Calculated properties

tetragonal perovskite strontium stannate (110) by r2SCAN → surface energy 1.3 J/m2